DFT (LDA) run on ScN, (001)-oriented film, ~9 Å thick, outermost Sc replaced by In finished: electron affinity = 4.0 eV